YCu3Ge (P4mm) by DFT (PBEsol) -> resistivity times mean free path, ρλ (in the basal plane) 11.12 10⁻¹⁶ Ω m², resistivity times mean free path, ρλ (along c) 10.43 10⁻¹⁶ Ω m², Poisson's ratio (Hill average) 0.315, longitudinal speed of sound in a polycrystal 4.947 km/s, transverse speed of sound in a polycrystal 2.572 km/s, elastic Debye temperature 340.7 K